First-principles data

crystal	symmetry	method	remark	E_form [eV atom⁻¹]	experiment
tetragonal NW2	P4_2/mnm, #136	PBEsol	-	-0.09	NW2 (face-centred cubic, Fm-3m): formation enthalpy = -17.2 kcal/mol
Y2Ru2Ga3	C2/m	GAM	-	-0.48	-
tetragonal Bi2BrI3La2O4	I4mm, #107	MACE-MPA-0+D3(BJ) (machine-learned potential)	-	-2.23	-
PdGa2Br4Cl2	I4/mmm	PBEsol	-	-0.52	-
monoclinic Bi2GaIS4	C2/m, #12	r²SCAN	-	-0.53	-
tetragonal Co2PtV3	P4/mmm, #123	PBEsol	-	-0.29	-
tetragonal CdGa2Sc4Zn	P4/mmm, #123	r²SCAN	-	-0.53	-
monoclinic Cu7O4Tl	C2/m, #12	rSCAN	doubtful: it includes the strain energy of another functional's geometry	-0.52	-
tetragonal Mo5TaTi2	P4_2/mmc, #131	OFR2	doubtful: it includes the strain energy of another functional's geometry	-0.10	-
monoclinic MnO4Pt	C2/m, #12	vdW-DF2	doubtful: it includes the strain energy of another functional's geometry	-1.22	-
orthorhombic GeLaNi4	Cmmm, #65	MACE-MPA-0 (machine-learned potential)	-	-0.46	-
monoclinic HfSSe7Sn3	Cm, #8	MACE-MPA-0 (machine-learned potential)	doubtful: it includes the strain energy of another functional's geometry	-0.60	-
Lu6O6SeS2	P-31m	LAK	doubtful: it includes the strain energy of another functional's geometry	-3.42	-
tetragonal Al6CoLa	P4/mmm, #123	r²SCAN	-	-0.38	-
tetragonal LuNaRhSb	P-42m, #111	HSE06	doubtful: it includes the strain energy of another functional's geometry	-0.57	-
LiNbO3-type NiO3Ti	-	r²SCAN	not the ground state	-2.51	NiO3Ti (R-3): formation enthalpy = -287.35 kcal/mol, or -2.4921 eV/atom (298 K)